| formula | case | theory | remark | result |
|---|---|---|---|---|
| freestanding (011)-oriented HfO2 thin film 12 cation layers thick, cut from the ferroelectric orthorhombic Pca2_1 phase | c as the polar axis, uptake of 3 H2O per surface plus transfer of 1 H⁺ from the positive to the negative surface, cell area 37 Å² | r²SCAN+rVV10 | not checked against measurements; some molecules are loosely bound and turn easily; sensitive to the arrangement of H; the k-mesh can miss a band edge | bulk-based EA of the positively polarized surface 1.61 eV; electron affinity (EA) based on the bulk conduction band edge, on the face with negative polarisation charge 1.52 eV |
| vacuum-separated Hf0.5Zr0.5O2 (110) slab containing 8 cation layers and constructed from the monoclinic structure (space group P21/c) | 38 Å² in-plane cell with alternate Hf and Zr layers, 2 O replaced by 2 × 2 F at each of the two surfaces | one-shot HSE06 on r²SCAN+rVV10 orbitals and geometries | not checked against measurements; the k-mesh can miss a band edge | bulk-based electron affinity of the surface with the higher vacuum level 5.00 eV; electron affinity measured from the bulk E_C to the lower of the two surface vacuum levels 4.93 eV |
| vacuum-separated ZrO2 (111) slab containing 5 cation layers and constructed from the monoclinic structure (space group P21/c) | pristine surfaces, 2D lattice optimized, areas of the initial as-cut cell | r²SCAN+rVV10 | not checked against measurements; the k-mesh can miss a band edge | E_ea relative to the bulk conduction-band edge (mean of both sides) 3.04 eV |
| 10-cation-layer free-standing (11-20) slab of hexagonal wurtzite AlN (P63mc) | NH3 uptake: 1 per 27 Å² per face | r²SCAN+rVV10 | not checked against measurements; sensitive to the arrangement of H; the k-mesh can miss a band edge | E_ea relative to the bulk conduction-band edge (mean of both sides) 1.02 eV |